optB88-vdW//rev-vdW-DF2 predicts that the splitting of surface-bound N2H4 into surface-bound NH2NH and H on the molybdenum (110) surface already carrying 2.3 ethylcyclopentadienyl ligands per square nanometer (1.75 nm² of surface per periodic cell) (remark: not checked against measurements) has a reaction energy E_rxn, non-interacting separate adsorbates of -1.27 eV.